Calculated properties

When ZrTe2S6 (#12) is calculated with optB88-vdW, the formation energy is -0.6 eV per atom. We ran PBEsol on Na2MgZnB2N4 (#21) and found that its formation energy is -0.5 eV per atom. When Rh3Sb (#194) is calculated with WC (remark: doubtful: it includes the strain energy of another functional's geometry), the formation energy is -0.2 eV per atom. We ran LDA on Y4Fe4B3C (#107) (remark: doubtful: it includes the strain energy of another functional's geometry) and found that its formation energy is -0.3 eV per atom. When Zr4NiPd (#97) is calculated with MACE-MPA-0 (machine-learned potential), the formation energy is -0.4 eV per atom. When CdLaYAl (#216) is calculated with HSE06, the formation energy is -0.4 eV per atom. When AgRhCuSi (#216) is calculated with r2SCAN, the formation energy is -0.1 eV per atom. When YIrSi3 (#107) is calculated with r2SCAN, the formation energy is -0.8 eV per atom. When HfNbSi (#46) is calculated with LDA (remark: doubtful: it includes the strain energy of another functional's geometry), the formation energy is -0.7 eV per atom. Measurements on GeO2 (phase not stated) find a formation enthalpy of -131.7 kcal/mol (298 K). When cristobalite-type GeO2 (#92) is calculated with PBEsol, the formation energy is -1.7 eV per atom. We ran rSCAN on Sr2PtZn (#123) and found that its formation energy is -0.5 eV per atom. When BaInAu2Zn (I-4m2) is calculated with HSE06, the formation energy is -0.5 eV per atom. When PbCoCu2O4 (#123) is calculated with PBEsol, the formation energy is -0.7 eV per atom. When NaAgTiF6 (P312) is calculated with r2SCAN, the formation energy is -3.0 eV per atom. We ran r2SCAN on ZrTa3Ge2 (#42) and found that its formation energy is -0.4 eV per atom. When Zr3Ir2RhAl3 (P-62m) is calculated with MS2 (remark: doubtful: it includes the strain energy of another functional's geometry), the formation energy is -0.9 eV per atom. We ran LDA on ordered TaSi0.5Ge1.5 (#8) (remark: doubtful: it includes the strain energy of another functional's geometry) and found that its formation energy is -0.3 eV per atom. When MoSbBi (#139) is calculated with HSE06+D3(BJ), the formation energy is 0.1 eV per atom. We ran WC on Zr3AuZn2 (#123) (remark: doubtful: it includes the strain energy of another functional's geometry) and found that its formation energy is -0.4 eV per atom. We ran r2SCAN on Au3Cd (#221) and found that its formation energy is -0.2 eV per atom. We ran LAK on Zr3Ti6CN2 (C2/m) (remark: doubtful: it includes the strain energy of another functional's geometry) and found that its formation energy is -0.9 eV per atom. When Ge7Si (R3m) is calculated with PBEsol, the formation energy is 0.0 eV per atom. We ran r2SCAN+SOC on TaTi3C2Si2 (#25) and found that its formation energy is -0.3 eV per atom. When LiRhNiIn (#216) is calculated with PBEsol, the formation energy is -0.2 eV per atom.